Simulation summary

crystal & space group & system & theory & energy of formation [eV per atom] \\
\hline
YV$_{x}$Al$_{1-x}$O$_{3}$ (x = 0.75) & Pnma, #62 & random-alloy phase & r2SCAN+U & -3.39 \\